tetragonal Li12AgTi5Si6O29 (space group P4mm); r2SCAN; magnetization M: 0.00 Bohr magnetons per atom
Sr2Ag2O3 (space group P-1); r2SCAN; magnetization M: 0.00 Bohr magnetons per atom
BaAgCuSiSe4 (space group I-4); an optimally tuned hybrid (PBE-based, with a spin-orbit correction); calculated energy difference ΔEg between the smallest direct and fundamental band gaps using the optimally tuned (OT) hybrid: 0.39 eV
orthorhombic Li3La2V4O12 (space group Cmmm); r2SCAN; magnetization M: 0.00 Bohr magnetons per atom
orthorhombic CaBe3O4 (space group Pca2_1); r2SCAN; volumetric mass density: 3.12 g/cm³; energy above the convex hull of competing phases: 90 meV/atom; E_coh per atom: 6.05 eV per atom
orthorhombic CoGeMoSe6 (space group Pnma); r2SCAN+rVV10; volume per atom: 20.7 Å³ per atom
rhombohedral Ni3SiO5 (space group R-3m); r2SCAN+U; formation enthalpy: -1.86 eV per atom
tetragonal AgTiF6 (space group P4/m); r2SCAN+rVV10; formation enthalpy: -2.77 eV per atom